DFT results

monoclinic Sn2GeSe6 in C2/m, monoclinic by r2SCAN+D3(BJ) => volume 25.3 Å³ per atom